First-principles data

CaSbF5 (space group Cc, monoclinic) by DFT (r2SCAN) -> field gradient Vzz (Ca) 3.04 ×10²¹ V/m², field gradient's asymmetry (Ca) 0.26, quadrupole coupling size (Ca) 3.00 MHz, highest NQR line (Ca) 0.639 MHz, field gradient Vzz (Sb) -25.8 ×10²¹ V/m², field gradient's asymmetry (Sb) 0.38
double perovskite Sr2NiUO6 by r2SCAN+U -> largest spin moment within a sphere 1.69 μB, mean spin splitting in the top 1 eV of filled states 0.014 eV, mean spin splitting in the bottom 1 eV of empty states 0.004 eV, best other order less best altermagnet -0.1 meV per magnetic atom
Cs2TlPu3O12 (space group C2/m, monoclinic) by DFT (r2SCAN) -> effective density of valence states at 300 K 8.2e+19 per cm³, distance to the next valence band of its spin 0.32 eV, distance to the valence top of the other spin 0.91 eV
La2Zn6In (space group P-3m1) by DFT (r2SCAN) -> interband ε2 (0.5 eV) 106, interband ε2 (0.75 eV) 57, interband ε2 (1 eV) 35, interband ε2 (1.25 eV) 36, interband ε2 (1.5 eV) 32, interband ε2 (2 eV) 21
C18H20Li2O12 (space group P-1, triclinic) by r2SCAN+rVV10 -> formation energy -0.65 eV/atom
RbTl2BiBr6 (space group R3) by r2SCAN+rVV10 -> mean electron effective mass 2.00 m_e
K2Pb(SeO4)2 (space group R-3m, rhombohedral) by DFT (r2SCAN) -> field gradient Vzz (K) -1.24 ×10²¹ V/m², field gradient's asymmetry (K) 0.00, quadrupole coupling size (K) 1.81 MHz, highest NQR line (K) 0.904 MHz, field gradient Vzz (Pb) -15.4 ×10²¹ V/m², field gradient's asymmetry (Pb) 0.00
Pb2InI5 (space group I4/mcm, tetragonal) by r2SCAN+rVV10 -> bulk over shear modulus 2.03, longitudinal sound speed 2.30 km/s, transverse sound speed 1.25 km/s, mean sound speed 1.40 km/s, Debye temperature 125 K, minimum lattice thermal conductivity 0.24 W/(m K)